Computed values

anhydrous magnesium sulfate (MgSO4) (space group P3_121, #152); DD-r2SCANH; calculated band-gap energy 10.7 eV